* Al3 Ru2 [I4/mmm, No. 139], free-standing [100] nanowire (d = 0.92 nm), 15-atom Al₉Ru₆ repeat unit, axial transport at 300 K: PBEsol + non-self-consistent spin-orbit coupling on rescaled r²SCAN geometries (remark: not checked against measurements) ballistic Landauer conductance 6.22 G₀, Sharvin conductance per unit area 0.733 ×10¹⁵ S/m², ballistic conductance per unit area relative to bulk 1.49, σ/σ_bulk (same constant τ) 1.12
* C1 Ta1 [Fm3̄m, No. 225], free-standing [100] nanowire (d = 0.62 nm), 12-atom Ta₆C₆ repeat unit, axial transport at 300 K: PBEsol + non-self-consistent spin-orbit coupling on rescaled r²SCAN geometries (remark: not checked against measurements) ballistic Landauer conductance 3.91 G₀, Sharvin conductance per unit area 1.02 ×10¹⁵ S/m², ballistic conductance per unit area relative to bulk 1.08, σ/σ_bulk (same constant τ) 0.633
* IrSi [Pnma], free-standing 0.81 nm diameter [100] nanowire, 20 atoms per repeat, as Ir10Si10, 300 K, current along the wire: RPBE on rescaled r²SCAN geometries (remark: not checked against measurements; partly reconstructed from the ideal cut; gapped, so only thermal carriers conduct and the value is very unsure) ballistic Landauer conductance 0.810 G₀, Sharvin conductance per unit area 0.120 ×10¹⁵ S/m², ballistic conductance per unit area relative to bulk 0.610, σ/σ_bulk (same constant τ) 0.504
* Ru2Si [Pnma], free-standing 0.93 nm diameter [010] nanowire, 21 atoms per repeat, as Ru14Si7, 300 K, current along the wire: PBEsol on rescaled r²SCAN geometries (remark: not checked against measurements; functionals differ widely on its moments) Sharvin conductance at a Fermi-level offset of -0.2 eV 5.29 G₀, Sharvin conductance at a Fermi-level offset of -0.1 eV 4.55 G₀, Sharvin conductance at a Fermi-level offset of +0.1 eV 4.39 G₀, Sharvin conductance at a Fermi-level offset of +0.2 eV 4.12 G₀
* Al3Zr [I4/mmm], free-standing 0.94 nm diameter [100] nanowire, D023 structure, 16 atoms per repeat, as Al12Zr4, 300 K, current along the wire: PBEsol + non-self-consistent spin-orbit coupling on rescaled r²SCAN geometries (remark: not checked against measurements; its moments gain little, and may vanish with more k-points; run without spin, though it may be magnetic) ballistic Landauer conductance 6.00 G₀, Sharvin conductance per unit area 0.679 ×10¹⁵ S/m², ballistic conductance per unit area relative to bulk 1.54, σ/σ_bulk (same constant τ) 0.618
* N1 Ta1 [Fm3̄m, No. 225], free-standing [100] nanowire (d = 0.43 nm), 6-atom Ta₃N₃ repeat unit, axial transport at 300 K: DFT-r2SCAN (remark: not checked against measurements) ballistic Landauer conductance 2.20 G₀, Sharvin conductance per unit area 1.17 ×10¹⁵ S/m², ballistic conductance per unit area relative to bulk 0.790, σ/σ_bulk (same constant τ) 0.496
* Al1 Ti1 [P4/mmm, No. 123], free-standing [100] nanowire (d = 1.01 nm), hkl of the 4-atom cell, Al₁₀Ti₁₀ repeat unit (20 atoms), 300 K, longitudinal conduction: DFT-r2SCAN (remark: not checked against measurements; magnetic here, unlike the bulk, perhaps spuriously) ballistic Landauer conductance 1.86 G₀, Sharvin conductance per unit area 0.178 ×10¹⁵ S/m², ballistic conductance per unit area relative to bulk 0.209, σ/σ_bulk (same constant τ) 0.0770, majority-spin fraction of the ballistic conductance 64 %
* Al1 Cu3 [Pmmn, No. 59], free-standing [100] nanowire (d = 0.47 nm), 6-atom periodic unit of composition Al₂Cu₄, a shorter than b, T = 300 K, axial transport: PBEsol on rescaled r²SCAN geometries (remark: not checked against measurements) Sharvin conductance at a Fermi-level offset of -0.2 eV 3.97 G₀, Sharvin conductance at a Fermi-level offset of -0.1 eV 4.00 G₀, Sharvin conductance at a Fermi-level offset of +0.1 eV 4.78 G₀, Sharvin conductance at a Fermi-level offset of +0.2 eV 4.42 G₀
* Si1 Ta2 [I4/mcm, No. 140], free-standing [110] nanowire (d = 0.84 nm), 30-atom Ta₂₀Si₁₀ repeat unit, axial transport at 300 K: PBEsol on rescaled r²SCAN geometries (remark: not checked against measurements; partly reconstructed from the ideal cut) Sharvin conductance at a Fermi-level offset of -0.2 eV 1.87 G₀, Sharvin conductance at a Fermi-level offset of -0.1 eV 2.00 G₀, Sharvin conductance at a Fermi-level offset of +0.1 eV 2.52 G₀, Sharvin conductance at a Fermi-level offset of +0.2 eV 1.90 G₀
* Si2 Zr1 [Cmcm, No. 63], free-standing [001] nanowire (d = 0.93 nm), 15-atom Zr₅Si₁₀ repeat unit, axial transport at 300 K: RPBE on rescaled r²SCAN geometries (remark: not checked against measurements; partly reconstructed from the ideal cut; very sensitive to the Fermi level) Sharvin conductance at a Fermi-level offset of -0.2 eV 3.33 G₀, Sharvin conductance at a Fermi-level offset of -0.1 eV 3.59 G₀, Sharvin conductance at a Fermi-level offset of +0.1 eV 3.88 G₀, Sharvin conductance at a Fermi-level offset of +0.2 eV 5.32 G₀
* Pt1 Si1 [Pnma, No. 62], free-standing [100] nanowire (d = 1.17 nm), 40-atom Pt₂₀Si₂₀ repeat unit, axial transport at 300 K: PBEsol + non-self-consistent spin-orbit coupling on rescaled r²SCAN geometries (remark: not checked against measurements; partly reconstructed from the ideal cut) Sharvin conductance at a Fermi-level offset of -0.2 eV 4.55 G₀, Sharvin conductance at a Fermi-level offset of -0.1 eV 3.77 G₀, Sharvin conductance at a Fermi-level offset of +0.1 eV 4.15 G₀, Sharvin conductance at a Fermi-level offset of +0.2 eV 3.96 G₀
* N1 Ti1 [Fm3̄m, No. 225], free-standing [111] nanowire (d = 0.63 nm), 24-atom Ti₁₂N₁₂ repeat unit, axial transport at 300 K: PBEsol on rescaled r²SCAN geometries (remark: not checked against measurements) Sharvin conductance at a Fermi-level offset of -0.2 eV 1.35 G₀, Sharvin conductance at a Fermi-level offset of -0.1 eV 1.15 G₀, Sharvin conductance at a Fermi-level offset of +0.1 eV 1.86 G₀, Sharvin conductance at a Fermi-level offset of +0.2 eV 1.52 G₀
* Al1 Os1 [Pm3̄m, No. 221], free-standing [110] nanowire (d = 1.21 nm), 36-atom Al₁₈Os₁₈ repeat unit, axial transport at 300 K: PBEsol + non-self-consistent spin-orbit coupling on rescaled r²SCAN geometries (remark: not checked against measurements; functionals differ widely on its moments; run without spin, though it may be magnetic) ballistic Landauer conductance 5.44 G₀, Sharvin conductance per unit area 0.369 ×10¹⁵ S/m², ballistic conductance per unit area relative to bulk 0.295, σ/σ_bulk (same constant τ) 0.0795
* Ni [Fm-3m], free-standing 0.87 nm diameter [110] nanowire, 14 atoms per repeat, 300 K, current along the wire: RPBE on rescaled PBEsol geometries (remark: not checked against measurements) Sharvin conductance at a Fermi-level offset of -0.2 eV 12.6 G₀, Sharvin conductance at a Fermi-level offset of -0.1 eV 11.6 G₀, Sharvin conductance at a Fermi-level offset of +0.1 eV 12.8 G₀, Sharvin conductance at a Fermi-level offset of +0.2 eV 11.2 G₀
* N1 W2 [I4₁/amd, No. 141], free-standing [110] nanowire (d = 0.55 nm), 12-atom W₈N₄ repeat unit, axial transport at 300 K: DFT-r2SCAN (remark: not checked against measurements; partly reconstructed from the ideal cut; magnetic here, unlike the bulk, perhaps spuriously; functionals differ widely on its moments; its moments gain little, and may vanish with more k-points) Sharvin conductance at a Fermi-level offset of -0.2 eV 1.10 G₀, Sharvin conductance at a Fermi-level offset of -0.1 eV 0.459 G₀, Sharvin conductance at a Fermi-level offset of +0.1 eV 0.824 G₀, Sharvin conductance at a Fermi-level offset of +0.2 eV 0.698 G₀
* Al3 Ir1 [P6₃/mmc, No. 194], free-standing [0001] nanowire (d = 0.63 nm), 16-atom Al₁₂Ir₄ repeat unit, axial transport at 300 K: PBEsol on rescaled r²SCAN geometries (remark: not checked against measurements; partly reconstructed from the ideal cut; gapped, so only thermal carriers conduct and the value is very unsure) ballistic Landauer conductance 1.02 G₀, Sharvin conductance per unit area 0.251 ×10¹⁵ S/m², ballistic conductance per unit area relative to bulk 0.640, σ/σ_bulk (same constant τ) 0.383